Computed values

GGA-PBEsol run on CdZn₂O₃ (P6₃mc, #186), under uniaxial strain of +1.6% in the [0001] direction finished: average lateral strain = -0.612 %